Simulation summary

Formula & Functional & ΔV on dopant incorporation [Å3] & Residual energy after dopant removal [eV] & Magnitude of the residual volume change after removing the dopant [Å3] \\
\hline
Sn dopant occupying Si site 4 in plane 2 of an amorphous Ti0.50Si0.50 contact to Si (1 Ti and 4 Si nearest neighbors, sample 15) & r²SCAN & 8.93 & 0.0016 & 0.18 \\